r2SCAN meta-GGA predicts that TaNiRuZn (No. 119) has a reflectivity for light of wavelength 450 nm of 55 %, a reflectivity for light of wavelength 550 nm of 57 %, a reflectivity for light of wavelength 633 nm of 53 % and a reflectivity for light of wavelength 650 nm of 53 %.
r2SCAN meta-GGA gives Nb2V4Si3C3 (C2/c) a reflectivity for light of wavelength 450 nm of 43 %, a reflectivity for light of wavelength 550 nm of 49 %, a reflectivity for light of wavelength 633 nm of 50 % and a reflectivity for light of wavelength 650 nm of 50 %.
r2SCAN meta-GGA gives Sc3S4 (No. 139) a reflectivity for light of wavelength 450 nm of 26 %, a reflectivity for light of wavelength 550 nm of 24 %, a reflectivity for light of wavelength 633 nm of 15 % and a reflectivity for light of wavelength 650 nm of 14 %.
r2SCAN meta-GGA predicts that Sr2Zn15Al2 (No. 166) has a reflectivity for light of wavelength 450 nm of 74 %, a reflectivity for light of wavelength 550 nm of 73 %, a reflectivity for light of wavelength 633 nm of 70 % and a reflectivity for light of wavelength 650 nm of 69 %.
r2SCAN meta-GGA gives MgPt4Al3 (Pmma) a reflectivity for light of wavelength 450 nm of 53 %, a reflectivity for light of wavelength 550 nm of 58 %, a reflectivity for light of wavelength 633 nm of 61 % and a reflectivity for light of wavelength 650 nm of 62 %.
r2SCAN meta-GGA gives La2Ir3Ge5 (No. 72) a reflectivity for light of wavelength 450 nm of 44 %, a reflectivity for light of wavelength 550 nm of 45 %, a reflectivity for light of wavelength 633 nm of 44 % and a reflectivity for light of wavelength 650 nm of 44 %.
r2SCAN meta-GGA predicts that Ca2AuZn4Ga3 (No. 115) has a reflectivity for light of wavelength 450 nm of 52 %, a reflectivity for light of wavelength 550 nm of 60 %, a reflectivity for light of wavelength 633 nm of 60 % and a reflectivity for light of wavelength 650 nm of 61 %.
r2SCAN meta-GGA predicts that La2Cu4AuGe3 (No. 115) has a reflectivity for light of wavelength 450 nm of 47 %, a reflectivity for light of wavelength 550 nm of 47 %, a reflectivity for light of wavelength 633 nm of 52 % and a reflectivity for light of wavelength 650 nm of 54 %.
r2SCAN meta-GGA predicts that CuAu2Zn (No. 139) has a reflectivity for light of wavelength 450 nm of 44 %, a reflectivity for light of wavelength 550 nm of 79 %, a reflectivity for light of wavelength 633 nm of 94 % and a reflectivity for light of wavelength 650 nm of 95 %.
r2SCAN meta-GGA predicts that FePtP (No. 129) has a reflectivity for light of wavelength 450 nm of 46 %, a reflectivity for light of wavelength 550 nm of 45 %, a reflectivity for light of wavelength 633 nm of 46 % and a reflectivity for light of wavelength 650 nm of 47 %.
r2SCAN meta-GGA gives HfIn (No. 10) a reflectivity for light of wavelength 450 nm of 51 %, a reflectivity for light of wavelength 550 nm of 50 %, a reflectivity for light of wavelength 633 nm of 52 % and a reflectivity for light of wavelength 650 nm of 52 %.
r2SCAN meta-GGA predicts that La3Ag9Al2 (No. 71) has a reflectivity for light of wavelength 450 nm of 58 %, a reflectivity for light of wavelength 550 nm of 65 %, a reflectivity for light of wavelength 633 nm of 66 % and a reflectivity for light of wavelength 650 nm of 66 %.
r2SCAN meta-GGA gives La6PdAg (I4/mmm) a reflectivity for light of wavelength 450 nm of 61 %, a reflectivity for light of wavelength 550 nm of 60 %, a reflectivity for light of wavelength 633 nm of 61 % and a reflectivity for light of wavelength 650 nm of 62 %.
r2SCAN meta-GGA predicts that SrAg2In2 (No. 139) has a reflectivity for light of wavelength 450 nm of 56 %, a reflectivity for light of wavelength 550 nm of 76 %, a reflectivity for light of wavelength 633 nm of 79 % and a reflectivity for light of wavelength 650 nm of 80 %.
r2SCAN meta-GGA predicts that La3Zn4Ga4 (No. 71) has a reflectivity for light of wavelength 450 nm of 49 %, a reflectivity for light of wavelength 550 nm of 51 %, a reflectivity for light of wavelength 633 nm of 50 % and a reflectivity for light of wavelength 650 nm of 50 %.
r2SCAN meta-GGA gives Ca2Pd3Al9 (No. 63) a reflectivity for light of wavelength 450 nm of 59 %, a reflectivity for light of wavelength 550 nm of 59 %, a reflectivity for light of wavelength 633 nm of 58 % and a reflectivity for light of wavelength 650 nm of 58 %.